First-principles data

crystal  space group  system  theory  E_strained − E_unstrained [meV/atom]  mean in-plane normal stress in the tension-positive convention [GPa]
InGaAlP3  P3m1, No. 156  +2% biaxial strain in the (10-10) plane, other dimensions held  PET-OMat-S (machine-learned potential)  9.338  3.166